Simulation summary

compound; space group; functional; result
orthorhombic CaSr2O3; Fddd, #70; DFT-r2SCAN; low-frequency dielectric constant 17
orthorhombic TaTiO4; Cmm2, #35; DFT-HSE06; "clamped-ion dielectric permittivity ε(∞) 5.26; optical index n 2.29; birefringence 0.226; sub-gap reflectivity R 0.154; α_e 9.60 Å³ per formula unit"
Mg14CoMnO16; P4/mmm; r2SCAN+U; "mean onsite force constant of the magnesium atoms 185 N/m; mean onsite force constant of the cobalt atoms 199 N/m; mean onsite force constant of the manganese atoms 195 N/m; mean onsite force constant of the oxygen atoms 192 N/m"
hexagonal Ba3BO3As; P6_3/mmc, #194; DFT-r2SCAN; "Ba rms displacement ⟨u²⟩^(1/2) per Cartesian component at 0 K 4.0 pm; Ba rms displacement ⟨u²⟩^(1/2) per Cartesian component at 300 K 10.4 pm"